First-principles data

tetragonal Be1 Sb2 Sn1 (110) (I-42d), film thickness 19.2 Å
functional: HSE06
conduction band minimum below the vacuum level: 4.4 eV

KInS (Cmcm), (001) surface, 15.0 Å film
functional: LDA
conduction band minimum below the vacuum level: 3.1 eV

tetragonal B2 C1 S1 (110) (I-42d), film thickness 8.8 Å
functional: MVS
conduction band minimum below the vacuum level: 4.1 eV

Sn2Ge3Te5 (Cm), (010) surface, 8.5 Å film
functional: r2SCAN
conduction band minimum below the vacuum level: 4.0 eV

rhombohedral Cd5 Se3 Te2 (010) (R3m), film thickness 8.8 Å
functional: PBEsol
conduction band minimum below the vacuum level: 4.2 eV

monoclinic Ge1 O4 Ti1 (001) (P21/c), film thickness 7.4 Å
functional: HSE06
conduction band minimum below the vacuum level: 4.2 eV

InAl2Sb3 (Cc), (010) surface, 20.0 Å film
functional: HLE17
conduction band minimum below the vacuum level: 4.6 eV

tetragonal F1 O1 V1 (100) (P41212), film thickness 9.2 Å
functional: HISS
conduction band minimum below the vacuum level: 4.1 eV

rhombohedral Al1 B1 N2 (11-20) (R3m), film thickness 8.5 Å
functional: r2SCAN
conduction band minimum below the vacuum level: 2.2 eV

Ga3TeSeS, sheet
functional: r2SCAN
remark: doubtful
conduction band minimum below the vacuum level: 3.6 eV

tetragonal Ca1 Ge1 Mg1 (001) (P4/nmm), film thickness 14.6 Å
functional: HSE12s
conduction band minimum below the vacuum level: 1.7 eV

trigonal Hf1 O8 W2 (P-3m1), free-standing 2D crystal, 2L
functional: LDA
conduction band minimum below the vacuum level: 5.3 eV

tetragonal Cd1 O6 Sn1 W1 (100) (P42nm), film thickness 4.8 Å
functional: r2SCAN
conduction band minimum below the vacuum level: 4.5 eV

tetragonal N5 Sc4 Y1 (100) (I4/m), film thickness 14.4 Å
functional: rev-vdW-DF2
conduction band minimum below the vacuum level: 3.5 eV

tetragonal Ag1 Al1 Cd2 O4 (100) (I-42m), film thickness 7.6 Å
functional: LDA
conduction band minimum below the vacuum level: 6.5 eV

monoclinic Fe1 Nb2 O6 (010) (C2/m), film thickness 5.6 Å
functional: PBEsol
conduction band minimum below the vacuum level: 3.6 eV